| formula | symmetry | system | theory | remark | result |
|---|---|---|---|---|---|
| m-HfO₂ | - | W_Hf-Ca_Hf associate, in its lowest form at each charge | HSE06 | not checked against measurements | change in defect formation energy at -1.5% volumetric strain under hydrostatic deformation, charge state 0 26 meV; change in defect formation energy at +1.5% volumetric strain under hydrostatic deformation, charge state 0 -45 meV; change in defect formation energy at -2% biaxial strain in the (001) plane for charge state 0 57 meV; change in defect formation energy at +2% biaxial strain in the (001) plane for charge state 0 -165 meV; ΔE^f (q = 0, σ ∥ [100], ε = -1%) 26 meV; ΔE^f (q = 0, σ ∥ [100], ε = +1%) -33 meV |
| 4H-SiC | P63mc | Al on Si's site next to interstitial F, in its lowest form at each charge | HSE06 | not checked against measurements | change in defect formation energy at -1.5% volumetric strain under hydrostatic deformation, charge state 0 278 meV; change in defect formation energy at +1.5% volumetric strain under hydrostatic deformation, charge state 0 -272 meV; change in defect formation energy at -2% biaxial strain in the (001) plane for charge state 0 364 meV; change in defect formation energy at +2% biaxial strain in the (001) plane for charge state 0 -364 meV; ΔE_form (-1% strain, uniaxial stress ∥ [100], q = 0, most stable orientation) 67 meV; ΔE_form (+1% strain, uniaxial stress ∥ [100], q = 0, most stable orientation) -76 meV |